DFT results

GaInAsSb (space group R3m, no. 160), (11-20) surface plane, t_film = 8.6 Å
functional: PBE
CBM depth below vacuum: 3.8 eV

SnGe4C (space group P3m1, no. 156), (11-20) surface plane, t_film = 7.8 Å
functional: optB88-vdW
valence band maximum below the vacuum level: 4.6 eV